{"formula": "rutile SnO2", "case": "missing tin atom, charge -2, spin 1, about Ci symmetry, nucleus: Sn with 6 O at 1.97 to 2.11 Å, 3.41 Å from the atom with the most spin, mean of 2 alike", "xc": "HSE06", "remark": "this charge is never the stable one; the isotropic part lacks core polarization", "principal ¹¹⁹Sn hyperfine value (smallest in size) [MHz]": 6.81, "principal ¹¹⁹Sn hyperfine value (middle in size) [MHz]": 8.31, "principal ¹¹⁹Sn hyperfine value (largest in size) [MHz]": 8.81}